Simulation summary

formula, space group, system, experiment, method, remark, result
Ni2Ta, -, "(110)-oriented film, about 11 Å thick, with Al for the outermost Ni", -, DFT (r2SCAN), -, E_vac − E_F 4.17 eV
LiAlO2, P41212, "(001) surface, 7.9 Å film", -, DFT (PBE), -, calculated minimum direct energy gap 3.751 eV
monoclinic Pt3TiSSe7, Pm, -, -, DFT (r2SCAN), -, "near-Fermi-level density of states (DOS, window half-width ≈ 0.4 eV) 0.121 states/eV per atom"
monoclinic W3Hf3C5, Cm, "boron atom occupying a carbon lattice site (BC) (site 3 of 3), 20% B", -, DFT (PBEsol), -, "near-Fermi-level density of states (DOS, window half-width ≈ 0.4 eV) 0.286 states/eV per atom"
rhombohedral GaIn2ScO6, R3, "lead atom occupying a gallium lattice site (PbGa), 1 in 4", -, PBE0, doubtful, M_tot per cell 1 μB
trigonal Sn6Cu2Au3Co, P-3m1, -, -, DFT (PBEsol), without LO-TO splitting, top zone-centre optical mode 263 cm⁻¹
trigonal AlBN2(11-20) surface, P3m1, 10.0 Å film, -, HSEsol, -, electron affinity (EA) 2.07 eV
lithium chloride, -, "(110)-oriented film, about 7 Å thick", -, PW91, -, electron affinity (EA) 1.74 eV
CrB-type nickel monoboride(100) surface, -, 7.2 Å film, "bulk NiB (Cmcm): band gap = 0 eV (metallic, no gap)", BLYP, -, calculated VBM–CBM gap 0.00 eV
Mg14MoGa, Amm2, "neutral H interstitial, 32-atom cell, from the pure elements", -, AM05, doubtful: it includes the strain energy of another functional's geometry, formation energy -0.39 eV
monoclinic BiSbTe3, P2/m, "2D sheet, 1 layer", -, PBE+D3(BJ), -, electron effective mass 0.10 m₀
γ-Y2Si2O7, P21/c, "(010) surface, 16.2 Å film", -, rev-vdW-DF2, doubtful: it includes the strain energy of another functional's geometry, γ_surf 1.23 J/m^2
Mg2GeSiN4, Pc, -, -, DFT (PBE), -, mean interatomic distance between magnesium and its 4 nearest neighbouring atoms 2.105 Å
triclinic CdZnBe10O12, P1, -, -, r²SCAN+rVV10, doubtful: it includes the strain energy of another functional's geometry, excess enthalpy over a mechanical mixture of Cm Be5ZnO6 and Cm Be5CdO6 8.079 meV atom⁻¹
monoclinic MoFeSi2, P21, -, -, vdW-DF-cx, -, "near-Fermi-level density of states (DOS, window half-width ≈ 0.2 eV) 0.786 states/eV per atom; spin polarization P close to the Fermi level 2.40 %; highest spin moment of any atom 0.160 μB"
hexagonal ordered Ta0.5Nb0.5C, P-6m2, -, -, DFT (PBEsol), -, cell parameter a 3.683 Å; lattice parameter c 4.390 Å
rhombohedral RuMgN2, R3m, -, -, SevenNet-l3i5 (machine-learned potential), -, VRH shear modulus G 22.41 GPa; VRH-averaged elastic modulus E 63.84 GPa; elastic constant C11 202.8 GPa; elastic constant C12 153.7 GPa; elastic constant C13 101.0 GPa; elastic constant C33 173.1 GPa
hexagonal AlGa2N3, P63mc, "neutral vacant aluminum site (VAl), 48-atom cell", -, DFT (r2SCAN), -, M_tot per cell 3 μB; highest spin moment of any atom 0.598 μB
trigonal ordered Si0.5Ge0.25Sn0.25, P3m1, "neutral vacant silicon site (VSi) (next to 1 Ge and 3 Sn), 36-atom cell, from the pure elements", -, DFT (r2SCAN), doubtful, formation energy 1.26 eV
tetragonal palladium monosilicide(001) surface, P4/nmm, 15.1 Å film, -, DFT-LDA, doubtful: it includes the strain energy of another functional's geometry, γ_surf 1.35 J/m^2
D022 Ga3Nb, -, -, "a = 3.79, c = 8.731 Å (D022)", DFT (PBEsol), -, cell parameter a 3.773 Å; lattice parameter c 8.677 Å
monoclinic Ta3Hf2C5, C2/m, -, -, DFT (PBEsol), -, cell parameter a 5.508 Å; lattice parameter b 3.180 Å; lattice parameter c 13.14 Å
GeSi5N8, Pm, "O substituting for N (site 6 of 8), 1 in 24", -, hybrid DFT (HSE06), -, calculated widest band gap in the vicinity of the Fermi level 4.658 eV; calculated energy separation between the highest filled and lowest empty states 0.000 eV
Al5Cu, -, "(001)-oriented film, about 13 Å thick ({111} on the underlying cubic axes)", -, DFT-LDA, -, cell parameter a 2.793 Å; lattice parameter b 4.815 Å; nearest-neighbor distance averaged over all atoms 2.644 Å; z_max − z_min of the atomic positions 11.70 Å
tetragonal Ni3Co2Fe(110) surface, P4mm, 6.9 Å film, -, AM05, -, "near-Fermi-level density of states (DOS, window half-width ≈ 0.2 eV) 1.270 states/eV per atom; spin polarization P close to the Fermi level -71.81 %; highest spin moment of any atom 2.999 μB"
B2 AlSc, -, -, -, PET-OMat-S (machine-learned potential), -, VRH shear modulus G 39.23 GPa; VRH-averaged elastic modulus E 100.5 GPa; elastic constant C11 89.19 GPa; elastic constant C12 70.32 GPa; elastic constant C44 90.49 GPa; Poisson's ratio (Voigt–Reuss–Hill average) 0.281
trigonal Al6AsNSb4, P3m1, -, -, revPBE+D3(BJ), -, calculated VBM–CBM gap 0.00 eV
tetragonal In2BaSiGe(100) surface, I4mm, 9.2 Å film, -, DFT (PBEsol), -, "near-Fermi-level density of states (DOS, window half-width ≈ 0.2 eV) 0.500 states/eV per atom"
cubic YLa3Se4, Pm-3m, -, -, DFT-LDA, -, density ρ 6.609 g/cc; nearest-neighbor distance averaged over all atoms 2.955 Å; cell parameter a 5.910 Å; mean interatomic distance between lanthanum and its 6 nearest neighbouring atoms 2.955 Å; mean interatomic distance between yttrium and its 6 nearest neighbouring atoms 2.955 Å
rhombohedral AlGa2InO6, R3, "neutral antisite gallium on the aluminum sublattice (GaAl), 40-atom cell", -, DFT (r2SCAN), -, average outward displacement of the defect's nearest neighbors 0.056 Å; largest displacement of a host atom 0.069 Å
rhombohedral copper chromium disulfide, R3m, "neutral antisite copper on the chromium sublattice (CuCr), 28-atom cell, from the pure elements", -, DFT-LDA, doubtful: it includes the strain energy of another functional's geometry, formation energy 1.32 eV
HfWC, P3m1, "(11-20) surface, 4.6 Å film", -, DFT (PBE), doubtful: it includes the strain energy of another functional's geometry, γ_surf 2.85 J/m^2